Calculated properties

1. orthorhombic CGe₂Si₂Zr (Imm2, No. 44), +3% biaxial strain parallel to (100), zero out-of-plane strain: DFT-r2SCAN (remark: doubtful) energy relative to the unstrained cell 23.82 meV/atom